First-principles data

| compound | space group | case | theory | remark | principal component of A(¹⁷O) with the smallest absolute value [MHz] | ¹⁷O A-tensor eigenvalue of intermediate magnitude [MHz] | principal component of A(¹⁷O) with the largest absolute value [MHz] | core-polarization contribution to the ¹⁷O isotropic hyperfine coupling constant [MHz] |
|---|---|---|---|---|---|---|---|---|
| cubic Y2O3 | Ia-3 | Al on Y's site next to a vacancy of O, charge +1, spin 1/2, on the Y site with 6 O at a mean 2.28 Å, about C1 symmetry, nucleus: O with 1 Al at 1.87 Å and 3 Y at 2.37 to 2.53 Å, 2.37 Å from the atom with the most spin | DFT-HSE06 | - | -12.3 | -12.6 | -19.1 | 1.31 |
| monoclinic Ga₂O₃ | - | arsenic substituting for gallium (AsGa), charge +1, spin 1/2, on the Ga site with 4 O at a mean 1.84 Å, about Cs symmetry, nucleus: O with 1 As at 1.80 Å and 2 Ga at 1.96 Å, 1.8 Å from the atom with the most spin | DFT-HSE06 | this charge is never the stable one | -126 | -126 | -225 | 25.0 |
| cubic In₂O₃ | - | rhodium substituting for indium (RhIn), charge +2, spin 1, on the In site with 6 O at a mean 2.18 Å, about Ci symmetry, nucleus: O with 4 In at 2.10 to 2.29 Å, 3.99 Å from the atom with the most spin, mean of 2 alike | DFT-HSE06 | - | -0.02 | -2.26 | -5.80 | 2.26 |
| alpha-Al2O3 | R-3c | interstitial W, charge +2, spin 1, about S6 symmetry, nucleus: O with 4 Al at 1.86 to 2.00 Å, 3.3 Å from the atom with the most spin, mean of 6 alike | DFT-HSE06 | - | 0.01 | 0.56 | 0.79 | 0.01 |
| rutile TiO₂ | - | silver substituting for titanium (AgTi), charge -2, spin 1/2, about C2h symmetry, nucleus: O with 2 Ti at 1.81 to 1.85 Å and 1 Ag at 2.30 Å, 2.3 Å from the atom with the most spin, mean of 2 alike | DFT-HSE06 | - | 0.98 | 1.11 | -9.32 | 2.74 |
| monoclinic HfO2 | P21/c | F on O's site next to Sn on Hf's site, charge 0, spin 1/2, on the O site with 3 Hf at a mean 2.08 Å, about C1 symmetry, nucleus: O with 3 Hf at 2.12 to 2.22 Å and 1 Sn at 2.32 Å, 2.32 Å from the atom with the most spin | DFT-HSE06 | this charge is never the stable one | -40.7 | -40.9 | -67.8 | 6.65 |
| B4 ZnO | - | gallium–silver defect pair (GaZn–AgZn), charge +1, spin 1/2, about C1 symmetry, nucleus: O with 3 Zn at 1.94 to 1.99 Å and 1 Ag at 2.08 Å, 2.08 Å from the atom with the most spin | DFT-HSE06 | - | 3.32 | 3.62 | -66.0 | 19.6 |
| antiferrodistortive SrTiO₃ | - | chromium substituting for titanium (CrTi), charge 0, spin 1, about C1 symmetry, nucleus: O with 1 Cr at 1.80 Å, 1 Ti at 2.14 Å and 4 Sr at 2.71 to 2.80 Å, 1.8 Å from the atom with the most spin | DFT-HSE06 | some of the distortion may be the host's own | 6.58 | -11.3 | 13.4 | -1.63 |
| hexagonal La₂O₃ | P3̄m1 | oxygen–aluminum defect pair (Oᵢ–Al(La)), charge +1, spin 1/2, about C1 symmetry, nucleus: O with 1 O at 1.34 Å and 3 La at 2.57 to 3.18 Å, part of the defect and with the most spin | DFT-HSE06 | - | 49.1 | 51.1 | -249 | 84.1 |
| alpha-quartz SiO₂ | - | sodium–carbon defect pair (Naᵢ–C(Si)), charge 0, spin 1/2, about C1 symmetry, nucleus: O with 1 C at 1.38 Å, 1 Si at 1.65 Å and 1 Na at 2.28 Å, 1.38 Å from the atom with the most spin | DFT-HSE06 | - | 2.84 | 3.29 | -42.4 | 10.7 |
| HfZrO₄ | Pc | tungsten–lanthanum defect pair (WHf–LaZr), polar orthorhombic phase, Hf and Zr in alternate (001) planes, charge -2, spin 3/2, about C1 symmetry, nucleus: O with 1 Hf at 2.05 Å, 1 W at 2.11 Å, 1 Zr at 2.18 Å and 1 La at 2.83 Å, 2.11 Å from the atom with the most spin | DFT-HSE06 | - | -1.25 | 3.00 | -4.73 | 1.74 |
| rutile GeO2 | P42/mnm | vanadium (V, which isn't a vacancy) on Ge's site, charge 0, spin 1/2, about D2h symmetry, nucleus: O with 2 Ge at 1.88 Å and 1 V at 1.92 Å, 1.92 Å from the atom with the most spin, mean of 2 alike | DFT-HSE06 | - | 3.30 | 4.06 | 6.09 | -2.62 |
| cubic MgO | Fm3̄m | titanium–scandium defect pair (TiMg–ScMg), charge +1, spin 1, about C2v symmetry, nucleus: O with 5 Mg at 2.08 to 2.12 Å and 1 Ti at 2.16 Å, 2.16 Å from the atom with the most spin, mean of 2 alike | DFT-HSE06 | - | 1.05 | -1.30 | 3.18 | 0.96 |
| zircon (ZrSiO₄) | - | hydrogen–vacancy defect pair (Hᵢ–V(O)), charge -2, spin 1/2, about C1 symmetry, nucleus: O with 1 Si at 1.72 Å and 2 Zr at 2.11 to 2.23 Å, 3.81 Å from the atom with the most spin | DFT-HSE06 | - | -14.5 | -14.6 | -19.9 | 1.02 |
| monoclinic ZrO2 | P21/c | Pt on Zr's site, charge -3, spin 1/2, about C1 symmetry, nucleus: O with 2 Zr at 1.98 to 2.09 Å and 1 Pt at 2.02 Å, 2.02 Å from the atom with the most spin | DFT-HSE06 | this charge is never the stable one | -19.6 | -20.2 | -27.3 | 1.07 |